DFT results

Cd4ZnS5 in I-4m2, no. 119, -1.6% (001) biaxial strain
functional: r2SCAN
median of the optical transition energies: 6.327 eV
total energy per atom referenced to zero strain: 2.373 meV per atom
mean biaxial stress (tension positive): -0.893 GPa

VWO2 in R-3m, no. 166
functional: RPA@r2SCAN
remark: doubtful: it includes the strain energy of another functional's geometry
formation enthalpy: -1.5 eV atom⁻¹

Ga3Al3As2Sb4 in P3m1
functional: LDA
remark: doubtful: it includes the strain energy of another functional's geometry
formation enthalpy: -0.2 eV atom⁻¹

TiSn4C5 in P3m1
functional: PET-OMat-S (machine-learned potential)
frequency of the lowest Γ-point optical mode (negative values denote imaginary frequencies): 57.97 cm⁻¹

MgHg3Se4 in C2/m, no. 12
functional: HSE06
calculated band gap: 0.8 eV

BiScO3 in R3c
functional: PBEsol
remark: doubtful
electron band mass: 0.73 m0

HfRh2Cu in P4/mmm, no. 123
functional: LAK
formation enthalpy: -0.7 eV atom⁻¹

SnGeSi2O8 in Pm, no. 6
functional: rigid-ion Morse (force field)
remark: without LO-TO splitting
top zone-centre optical mode: 969 cm⁻¹

GdVO4 (gadolinium orthovanadate) in P2/c, no. 13, at the lattice parameters of GdTaO4
functional: r2SCAN
total magnetic moment per atom: 1.2 Bohr magnetons per atom

HfSn4S4Se6 in P3m1, no. 156
functional: rev-vdW-DF2
lowest photon energy hν with α ≥ 10 μm⁻¹: 1.636 eV
R at 589 nm: 38.43 %
index of refraction n for 589 nm light: 3.929
k (589 nm): 1.109
index of refraction n for 193 nm light: 1.446
k (193 nm): 2.401

MgRuCo2C in P4/mmm
functional: optPBE-vdW
remark: doubtful: it includes the strain energy of another functional's geometry
formation enthalpy: 0.0 eV atom⁻¹

In2AlN3 in P3m1, no. 156
functional: PBEsol
calculated band gap: 0.3 eV

SiO2 in P6222, +1.2% uniaxial strain along [0001]
functional: PBEsol
total energy per atom referenced to zero strain: 0.680 meV per atom
uniaxial stress σ (positive in tension): 1.206 GPa

double perovskite Cs2KBiBr6
functional: PBEsol
volume: 41 A^3/atom

Rb3CrTe4 in I-43m, no. 217
functional: N12
formation enthalpy: -0.5 eV atom⁻¹

Ta2Ni3 in P4/nmm, no. 129, +1% (001) biaxial strain
functional: LDA
volume: 13 A^3/atom

C16H10ZnN4O2 in P-1, no. 2
functional: HSE06+D3
distance from H to its farthest first-shell neighbor: 1.086 angstrom

HfSSe in P6_3mc, no. 186
functional: rev-vdW-DF2
hole effective mass (harmonic mean over directions): 0.303 m0
G_Hill: 22.22 GPa
E_VRH: 55.23 GPa
elastic constant C11: 128.9 GPa
elastic constant C12: 26.35 GPa

Se2S in P1, no. 1
functional: HSE06+D3
electron band mass: 0.50 m0

PbSnZnSe3 in I4mm, no. 107
functional: MS-PBEl
N(E) within ~0.2 eV of EF: 0.088 states/eV per atom

Ti3Cr3C4 in P3m1
functional: r2SCAN
remark: doubtful
formation enthalpy: -0.3 eV atom⁻¹

Pd3Cd in P63/mmc
functional: LDA
N(E) within ~0.2 eV of EF: 1.044 states/eV per atom

Ru2RhNi2Ga5 in R-3m, -1% uniaxial strain along [0001]
functional: r2SCAN
lattice constant a: 4.190 angstrom
length of lattice vector c: 25.46 angstrom
theoretical density: 9.923 g/cm3
average nearest-neighbor distance: 2.498 angstrom
shortest Ga–neighbor distance in the first coordination shell: 2.466 angstrom
distance from Ga to its farthest first-shell neighbor: 2.985 angstrom

Ti5In4Ga in P4/mmm, no. 123
functional: r2SCAN
volume: 18 A^3/atom